Calculated properties

* Sc4BiSe3 (space group I4/mmm): GGA-PBEsol (remark: without LO-TO splitting) highest zone-center phonon 284 cm-1